Computed values

[rev-vdW-DF2//r²SCAN+rVV10] clean Ge(001)-2x1, neutral Al atom on Ge's site, lateral cell area of 1.28 nm² (remark: r2SCAN+rVV10 missed its lab check): segregation energy from the ninth atomic layer to the second atomic layer (negative if favourable) = 0.04 eV
[RPBE//r²SCAN+rVV10] clean Si(001)-2×1, with its top layer of As, neutral S atom on Si's site, 2.36 nm² cell (remark: r2SCAN+rVV10 missed its lab check; includes a rearrangement of the surface; may include the trapping of the dopant's carrier): segregation energy from the ninth atomic layer to the second atomic layer (negative if favourable) = -0.41 eV, segregation energy from the ninth atomic layer to the third atomic layer (between the dimer rows) (negative if favourable) = -0.01 eV, segregation energy from the ninth atomic layer to the third atomic layer (under a dimer row) (negative if favourable) = -0.18 eV